bare Cu(111) surface, surface Cu atom (bonded to 9 Cu, and to N of the adsorbate; 0.2 Å above the adsorbate-free surface's top heavy atom) beside intact adsorbed MeNH2, adsorbed at a surface density of 1.14 × 10¹⁴ per cm²; PBEsol ΔSCF on r2SCAN+rVV10 geometries (remark: its lab check passed, but had no case like this); core-level Cu 2p3/2 binding energy (from the Fermi level, calibrated to one measured line) 932.53 eV; core-level Cu 2p3/2 binding-energy shift (relative to the substrate's own line) -0.28 eV